PbHgS2 (I-42d); r2SCAN; D_calc: 7.252 g/cm³; average nearest-neighbor distance ⟨d_NN⟩: 2.650 Å; lattice parameter a: 7.043 Å; cell length c: 8.713 Å; avg. NN distance at the Hg site (4 neighbors): 2.577 Å
NiSeBr (C2/m); r²SCAN+rVV10; D_calc: 5.051 g/cm³; average nearest-neighbor distance ⟨d_NN⟩: 2.317 Å; lattice parameter a: 11.12 Å; b-axis length: 3.370 Å; cell length c: 8.710 Å; conventional unit cell angle β: 118.7 degrees
TiWS2Se2 (P-3m1); r²SCAN+D3(BJ); D_calc: 6.334 g/cm³; average nearest-neighbor distance ⟨d_NN⟩: 2.456 Å; lattice parameter a: 3.308 Å; cell length c: 25.11 Å; avg. NN distance at the Ti site (6 neighbors): 2.473 Å
MgVCo4Ga2 (P4/mmm); PBEsol; D_calc: 8.003 g/cm³; average nearest-neighbor distance ⟨d_NN⟩: 2.453 Å; lattice parameter a: 4.029 Å; cell length c: 5.758 Å; avg. NN distance at the Co site (14 neighbors): 2.641 Å
Sc4SbS3 (Pmm2); r2SCAN; D_calc: 4.107 g/cm³; average nearest-neighbor distance ⟨d_NN⟩: 2.663 Å; lattice parameter a: 3.767 Å; b-axis length: 6.477 Å; cell length c: 6.591 Å; avg. NN distance at the S site (6 neighbors): 2.690 Å
Zn2Gd (Fd-3m), +2% uniaxial strain along [110]; PBEsol; D_calc: 8.542 g/cm³; average nearest-neighbor distance ⟨d_NN⟩: 2.844 Å; d_min(Zn–first shell): 2.685 Å; maximum distance from Zn to its first-shell neighbors: 2.750 Å; mean transverse strain ε_trans: -0.502 %
epsilon-Ni3N; PBEsol; D_calc: 8.303 g/cm³; average nearest-neighbor distance ⟨d_NN⟩: 1.859 Å; lattice parameter a: 4.550 Å; cell length c: 4.241 Å; avg. NN distance at the Ni site (2 neighbors): 1.859 Å [expt.: a = 4.622, c = 4.306 Å; Ni3N (hexagonal, P6322): density 7.66 g/cm³]
NaVN2 (Fd-3m); HSE06; D_calc: 2.518 g/cm³; average nearest-neighbor distance ⟨d_NN⟩: 2.163 Å; lattice parameter a: 8.133 Å; avg. NN distance at the Na site (20 neighbors): 3.432 Å